First-principles data

LaO3Y (space group P-6m2) by r2SCAN => V/N 21 Å3/atom
SSe4Sn3Te (space group Cm) by r2SCAN+rVV10 => V/N 27 Å3/atom
AgSe3SrY (space group Cmcm) by LDA => V/N 24 Å3/atom
Pd3CuZn2 (space group P4/mmm) by HSE06 => V/N 14 Å3/atom